Calculated properties

| compound | case | theory | result |
|---|---|---|---|
| first intermediate along the aqueous pathway in which H2O2, its O-O bond kept, cleaves the Sn-O bond of Sn(OH)2F-OSn(OH)3 (SnO2 cluster) | 3 further explicit waters, etchant at 1 mol/L, a path on which the metal first binds the new group; at this point: with the bond whole and a new group other than water on the metal | B3LYP-D4/C-PCM | distance between the central Sn and the leaving O 2.144 Å |
| TS3 (Sn(OH)3-OSn(OH)3 + H3PO4, Sn–O cleavage path, SnO2 cluster model, aq.) | 1 further explicit water, etchant at 1 mol/L, a path on which the metal first binds the new group; at this point: Sn-O breaks | B3LYP-D4/C-PCM | distance between the central Sn and the leaving O 3.204 Å; abs(ν_imag) 62 cm⁻¹ |